Q: What does PBEsol on r2SCAN geometries give for the recoil ejection of F from the surface of (110) surface of molybdenum, initially bare, with 1.2 fluorine atoms added per square nanometer (outermost F atom with 3 F-Mo bonds to the surface, recoil along the outward surface normal, 0.84 nm² cell, 0 K) (remark: the same calculation in r2SCAN missed its lab check on differences between elements' cohesive energies)?
A: The single-point removal energy of neutral F with no geometry optimization is 5.51 eV.

Task: estimate the r2SCAN-D4//ωB97X-D3(BJ) result for gas-phase protolytic ligand exchange between Co(CH2CHCH2)(CO)3 and (CH3)3CNH2 forming Co((CH3)3CNH)(CO)3 and CH3CHCH2 (remark: the same calculation in ωB97M-V missed its lab check on activation energies).
Answer: ΔH‡(298 K) relative to separated reactants on the triplet surface 163.0 kJ mol⁻¹